Simulation summary

DFT-r2SCAN predicts that tetragonal La₄N₅Zr (space group I4) has a unscreened plasma energy of free electrons of 2.80 eV, a least unscreened plasma energy over polarisations of 2.59 eV, a lowest plasmon of 1.19 eV, a width of clear window above plasmon of 0.64 eV, a sunlight absorbed by an opaque piece of 71 % and a daylight through a 10 nm film of 69 %.

DFT-r2SCAN gives orthorhombic ordered MgIn₀.₅Al₀.₅ (space group Pmmm) a reflectance (450 nm) of 86 %, a reflectance (550 nm) of 82 %, a reflectance (633 nm) of 81 % and a reflectance (650 nm) of 81 %.

DFT-r2SCAN gives monoclinic Co₂Sc₅ (space group C2/c) an interband ε2 (3 eV) of 14 and an interband ε2 (5 eV) of 5.7.

DFT-r2SCAN gives rhombohedral Ca₂Pd₃Y₂ (space group R3̄m) a shear modulus of 21.5 GPa, a Young's modulus of 56.7 GPa, a Poisson ratio of 0.32, a density of 5.61 g/cm³, a hydrostatic bulk modulus of 51.3 GPa and a universal anisotropy index of 1.2.

r2SCAN+U+rVV10 gives monoclinic AgCl₈Cu₂Pd (space group P2/m) a mean Bader basin volume (Ag) of 17.2 Å³, a mean Bader basin volume (Cu) of 11.4 Å³, a mean Bader basin volume (Pd) of 16.7 Å³ and a mean Bader basin volume (Cl) of 26.9 Å³.

r2SCAN+rVV10 predicts that monoclinic Se₂SnY₃ (space group C2/c) has an electrons per atom (filled shells, Y 4d) of 2.0, an electrons per atom (filled shells, Sn 5s) of 1.3, a band centre from the Fermi level (filled shells, Sn 5s) of -7.75 eV, an electrons per atom (filled shells, Sn 5p) of 3.2, a band centre from the Fermi level (filled shells, Sn 5p) of -2.01 eV and an electrons per atom (filled shells, Se 4p) of 4.6.

r2SCAN+rVV10 predicts that triclinic Al₂Se₃TeZn (space group P1) has a bulk over shear modulus of 1.70, a longitudinal sound speed of 4.19 km/s, a transverse sound speed of 2.41 km/s, a mean sound speed of 2.67 km/s, a Debye temperature of 270 K and a minimum lattice thermal conductivity of 0.58 W/(m K).

r2SCAN+rVV10 gives tetragonal Ge₂Ni₁₁Se₄ (space group P4mm) a nearest neighbours (Ni–Se) of 2.27 Å, a nearest neighbours (Ni–Ge) of 2.47 Å and a nearest neighbours (Ni–Ni) of 2.48 Å.